Computed values

Crystal	Symmetry	observed	Theory	Result
silver magnesium indium telluride (AgMg2InTe4)	#121	-	HSE06 with independent particles	electronic dielectric constant ε_∞ (HSE06, IPA) 6.21; optical absorption coefficient at 248 nm (HSE06 bands) 77.11 per μm
Ag2InBS4	#82	-	HSE06 with independent particles	electronic dielectric constant ε_∞ (HSE06, IPA) 5.94; optical absorption coefficient at 248 nm (HSE06 bands) 50.03 per μm
lithium zinc tin telluride (Li2ZnSnTe4)	#121	-	HSE06 with independent particles	electronic dielectric constant ε_∞ (HSE06, IPA) 6.75; optical absorption coefficient at 248 nm (HSE06 bands) 76.89 per μm
Cu2SiTe2Se	#36	-	HSE06 with independent particles	electronic dielectric constant ε_∞ (HSE06, IPA) 9.41; optical absorption coefficient at 248 nm (HSE06 bands) 85.50 per μm
Ga2Se5	C2/m	-	HSE06 with independent particles	electronic dielectric constant ε_∞ (HSE06, IPA) 8.33; optical absorption coefficient at 248 nm (HSE06 bands) 82.38 per μm
hexagonal zinc telluride	#186	ZnTe (sphalerite, F-43m): electronic permittivity = 7.28	HSE06 with independent particles	electronic dielectric constant ε_∞ (HSE06, IPA) 6.90; optical absorption coefficient at 248 nm (HSE06 bands) 120.09 per μm
gallium tin telluride (Ga2SnTe)	#122	-	HSE06 with independent particles	electronic dielectric constant ε_∞ (HSE06, IPA) 12.79; optical absorption coefficient at 193 nm (HSE06 bands) 155.38 per μm
Cu2SiTe3	#9	-	HSE06 with independent particles	electronic dielectric constant ε_∞ (HSE06, IPA) 10.34; optical absorption coefficient at 248 nm (HSE06 bands) 95.90 per μm